Simulation summary

* francium manganese bromide (FrMnBr3) (No. 194): r2SCAN+rVV10 (remark: not the ground state; doubtful) hole conductivity effective mass (directional harmonic mean) 1.348 m₀
* orthorhombic plumbous chloride: GW (G0W0@r2SCAN) computed smallest direct gap 4.703 eV [measured: band gap 4.86 eV (orthorhombic, 5 K, from n=1 and n=2 excitons, assumed hydrogenic, exciton series)]